DFT results

formula & symmetry & system & functional & remark & result \\
\hline
tetragonal Ba₂AgO₄ & I4/mmm, tetragonal & (100) slab, t_film = 10.3 Å & HSE06 & doubtful & vacuum work function 4.59 eV \\
rhombohedral Ba₃Lu₄O₉ & R32, rhombohedral & - & BEEF-vdW & - & harmonic mean of the directional hole effective masses 0.998 mₑ \\